{"compound": "gas-phase dissociation GaCl2(OMe)⁺ → GaCl(OMe) + Cl⁺", "method": "ωB97M-V//ωB97X-D3(BJ)", "remark": "not checked against measurements", "energy change on dissociation at 0 K [eV]": 7.18}